We ran r2SCAN on Sc$_{4}$NiPd$_{2}$ [R$\bar{3}$m, #166] and found that its colour CIELAB (L*) is 70, its colour CIELAB (a*) is 8, its colour CIELAB (b*) is 8 and its colour CIELAB (C*) is 12. When CaNiAs$_{2}$ [I4/mmm, #139] is calculated with r2SCAN, the colour CIELAB (L*) is 80, the colour CIELAB (a*) is 3, the colour CIELAB (b*) is 10 and the colour CIELAB (C*) is 10.